At the HSE03 level, rhombohedral ordered InP<sub>0.5</sub>As<sub>0.5</sub> (space group R3m, No. 160) shows a calculated E<sub>g</sub> of 0.58 eV.